First-principles data

[r2SCAN meta-GGA] GdSi3N5 (space group P212121): theoretical smallest valence-to-conduction band separation at the same k-point = 3.33 eV
[r2SCAN meta-GGA] MnCo3Zn (space group Cmcm): distance between nearest cobalt atoms = 2.35 Å, nearest-neighbour bond length d(Mn–Co) = 2.45 Å, nearest-neighbour bond length d(Co–Zn) = 2.47 Å